First-principles data

PET-OMat-S (machine-learned potential) predicts that Ga$_{2}$Th in P6/mmm (under biaxial strain of +0.75% in the (0001) plane) has a strain energy per atom of 1.414 meV per atom and a mean in-plane normal stress in the tension-positive convention of 1.310 GPa.
DFT-PBE predicts that Ti$_{2}$MnCdO$_{6}$ in R$\bar{3}$ (R$\bar{3}$-type order, 0% pairs of dissimilar atoms) (remark: not the ground state) has a formation energy from the elements of -2.34 eV atom⁻¹.
LDA (VWN) predicts that AlAg$_{2}$Co in P3m1 (at 5 GPa) (remark: doubtful) has a net magnetization of 0.20 μB/atom.
SevenNet-0 (machine-learned potential) predicts that NaYZn6P5 in I4mm has a formation energy from the elements of -0.36 eV atom⁻¹.